Calculated properties

Q: What does r2SCAN meta-GGA give for orthorhombic Y4Ni3Ir (Pmm2)?
A: The second-order elastic constant C11 is 112 GPa, the second-order elastic constant C12 is 75.3 GPa, the second-order elastic constant C13 is 66.0 GPa, the second-order elastic constant C22 is 116 GPa, the second-order elastic constant C23 is 83.2 GPa and the second-order elastic constant C33 is 116 GPa.